Simulation summary

r2SCAN meta-GGA gives ScCo3GeC [P6/mmm] a volume of 11.5 Å³ per atom.
HSE06 hybrid DFT gives CaSb2F12 [C2] a calculated band gap of 7.25 eV.
r2SCAN meta-GGA predicts that Sc2Pd3Cu2 [C2/m] has a formation energy of -0.61 eV per atom.
r2SCAN meta-GGA gives monoclinic TcAl4 [Cm] a bulk modulus of 135 GPa.
r2SCAN meta-GGA gives BaPdGa3 [I4mm] a unscreened plasma energy of free electrons of 5.26 eV, a least unscreened plasma energy over polarisations of 4.31 eV, a lowest plasmon of 11.60 eV, a plasmonic quality −ε1/ε2 at 633 nm of 0.97, a sunlight absorbed by an opaque piece of 33 % and a daylight through a 10 nm film of 32 %.
r2SCAN+rVV10 gives rhombohedral Cs2Y7CBr18 [R-3] a calculated whole band gap of the insulating spin of 2.82 eV.
r2SCAN meta-GGA predicts that monoclinic TlZrF5 [P21/c] has an energy above hull of 0.0 meV/atom, a cohesive energy of 5.23 eV/atom, a density of 6.18 g/cm³ and a formation energy with spin-orbit coupling of -3.465 eV/atom. When it is measured, the density is 6.12 g/cm³ (single crystal).
r2SCAN meta-GGA gives tetragonal YNi2Si3 [I4/mmm] an interband ε2 (0.5 eV) of 63, an interband ε2 (0.75 eV) of 36, an interband ε2 (1 eV) of 22, an interband ε2 (1.25 eV) of 20, an interband ε2 (1.5 eV) of 16 and an interband ε2 (2 eV) of 12.
r2SCAN meta-GGA gives rhombohedral LiRhF6 [R-3] a distance to the next valence band of its spin of 0.48 eV.
r2SCAN+rVV10 gives C32H30CoN2O10 [P-1] an electron density of states mass of 11 m_e, an effective density of conduction states at 300 K of 9.7e+20 per cm³, a distance to the next conduction band of its spin of 0.40 eV, a distance to the conduction bottom of the other spin of 0.41 eV, a hole mass of 36 m_e and a hole density of states mass of 6.3 m_e.
r2SCAN meta-GGA predicts that orthorhombic ScRhB4 [Cmmm] has an interband ε2 (0.5 eV) of 24, an interband ε2 (0.75 eV) of 24, an interband ε2 (1 eV) of 19, an interband ε2 (1.25 eV) of 12, an interband ε2 (1.5 eV) of 11 and an interband ε2 (2 eV) of 15.
r2SCAN meta-GGA predicts that orthorhombic NiCu14Si [Amm2] has a mean Bader charge (Ni) of -0.11 e, a mean Bader charge (Cu) of 0.00 e and a mean Bader charge (Si) of 0.12 e.
r2SCAN+rVV10 predicts that NaTc2Br8 [P-1] has a formation energy of -0.74 eV per atom.
r2SCAN meta-GGA predicts that hexagonal ScRh6Ge4 [P-6m2] has an elastic constant (C11) of 299 GPa, an elastic constant (C12) of 146 GPa, an elastic constant (C13) of 164 GPa, an elastic constant (C33) of 265 GPa and an elastic constant (C44) of 88.6 GPa.
r2SCAN+rVV10 gives the Mössbauer hyperfine parameters of 119Sn in monoclinic Cs2SnAs2Se9 [P21] an isomer shift against CaSnO3 or SnO2 (Sn) of 1.63 mm/s, a quadrupole splitting (Sn) of 0.23 mm/s, a field gradient Vzz (Sn) of -2.76 ×10²¹ V/m² and a field gradient's asymmetry (Sn) of 0.02.
r2SCAN meta-GGA gives tetragonal Mg2ZrPt5 [I4/mmm] a mean Bader charge (Mg) of 1.61 e, a mean Bader charge (Zr) of 1.95 e and a mean Bader charge (Pt) of -1.04 e.